Calculated properties

When WO3 [Pm-3m] (-3% uniaxial strain along [001]) is calculated with PBEsol, the wavenumber of the lowest-lying optical phonon at the Brillouin zone centre (negative if imaginary) is -308.3 cm⁻¹.